Q: What does ωB97X-D3(BJ) give for the encounter complex for gas-phase conversion of RhCl(CO)<sub>2</sub> and GeH<sub>4</sub> into RhH(CO)<sub>2</sub> and GeH<sub>3</sub>Cl by ligand exchange (spin singlet)?
A: The Ge–Cl separation for the bond created by the reaction is 3.21 angstrom and the Mayer bond order (MBO) of the Ge–Cl bond created during the reaction is 0.06.